Simulation summary

crystal & symmetry & theory & alloy formation energy referenced to the Fm$\bar{3}$m phases of palladium and platinum [meV per atom] \\
\hline
L12 Pd3Pt & Pm-3m & LAK & -28.21 \\
L10 PdPt & P4/mmm & EAM (force field) & 12.12 \\